DFT results

crystal; space group; theory; compression modulus [GPa]
MnTaTe4; P-3m1; r²SCAN+rVV10; 30
Ba11In6O3; I4/mcm; DFT (r2SCAN); 33
HgUO4; Cmmm; r²SCAN+rVV10; 86
Sr5N2S2; C2/m; r²SCAN+rVV10; 54
TiTa2C3; Immm; DFT (r2SCAN); 315
SrNb2O6; Pbam; DFT (r2SCAN); 127
La2Mg4CoPt; Amm2; DFT (r2SCAN); 54
Y2PdZn3; Pmm2; DFT (r2SCAN); 80
AgCu2VSe4; P-42m; DFT (r2SCAN); 33
cubic nickel diselenide; -; DFT (r2SCAN); 77
Ca2RhSn2; C2/m; DFT (r2SCAN); 59
Ta3Ru4Cu; Pmmm; DFT (r2SCAN); 260